First-principles data

With PBEsol, we obtain for perovskite SrTiO3 with 4 Ba for Sr in 8 formula units (one quasi-random cell, (110) film at 0% biaxial strain, space group Cc, pseudocubic axes a ≤ b) (remark: the same calculation in PBEsol on the r2SCAN+rVV10 structure missed its lab check; for one orientation of the dopants) an aa component of the electronic dielectric tensor of 6.09, a high-frequency dielectric constant along b of 6.09 and a cc component of the high-frequency dielectric tensor ε_∞ of 6.09.

Calculations on (Ta, N) co-substituted perovskite SrZrO₃ (1 Ta on Zr sites and 1 N on O sites per 8 formula units) (lowest arrangement found, stress-free, space group P1, pseudocubic axes a ≤ b ≤ c) with PBEsol on r2SCAN+rVV10 geometries (remark: this method missed its lab check) yield an aa component of the electronic dielectric tensor of 4.77, a high-frequency dielectric constant along b of 4.79 and a cc component of the high-frequency dielectric tensor ε_∞ of 5.01.